According to r²SCAN, a dilute solid solution of indium in orthorhombic FeAl3Si2 (space group No. 60) (remark: it replaces Al) has a heat of solution at saturation of 1.02 eV and a change of volume of 6.6 Å³ per solute atom.
At the r2SCAN with HSE06 band edges level, a strontium vacancy defect (Vac(Sr)) in triclinic Sr5Mo2N7 (space group No. 2) (Wyckoff position 2i (0.1, 0.21, 0.42), at the chemical potential limit that most favours the defect) (remark: further charges may be stable) shows a formation energy with Fermi level at valence band top (charge -1) of 2.45 eV and a formation energy with Fermi level at valence band top (charge -2) of 3.45 eV.